DFT results

compound; system; functional; remark; nuclear quadrupole coupling constant C_Q of ¹⁷O [MHz]
amorphous In-Zn oxide (In:Zn = 1:5); "O atom (bonded to 4 Zn; 3.02 Å from the defect) at an O vacancy holding one H (charge -1; as H on metal; the missing O was bonded to 4 Zn; nearest metals Zn at 1.9 Å, Zn at 1.9 Å, Zn at 2.0 Å, Zn at 2.5 Å and In at 3.0 Å)"; HSE06 on r²SCAN geometries; "such values missed their lab check; a learned potential made the glass; it may ionize in a larger cell; metals trap two of the electrons, and in HSE06 such forms are almost never as stable as charge +1"; -1.20
amorphous In-Ga-Zn oxide (In:Ga:Zn = 2:1:2); O atom (bonded to 1 Ga and 2 Zn at 1.80 to 1.95 Å), defect-free, quenched sample 6; HSE06 on r²SCAN geometries; "such values missed their lab check; a learned potential made the glass; the sign means little, as η is near 1"; 3.87